Formula  Case  Theory  Remark  Result
an SnS-type monolayer of SnGeSSe (Ge and Se above, Sn and S below)  relaxed from a polar start  DFT-r2SCAN  not checked against measurements  lattice constant along the armchair axis 4.642 Å; lattice constant along the zigzag axis 3.846 Å; thickness between its outer atomic planes 2.75 Å; polar displacement of the metals along the armchair axis 0.585 Å; in-plane 2D polarization 452 pC/m; electrostatic potential step (vacuum above minus below) -0.424 V
SnS-structured monolayer SnSiSSe with Si and Se uppermost and Sn and S lowermost  structure relaxed starting from a polar configuration  r2SCAN+rVV10  not checked against measurements; another form is lower than the polar one  lattice constant along the armchair axis 4.683 Å; lattice constant along the zigzag axis 3.708 Å; thickness between its outer atomic planes 2.70 Å; polar displacement of the metals along the armchair axis 0.626 Å; electrostatic potential step (vacuum above minus below) -0.956 V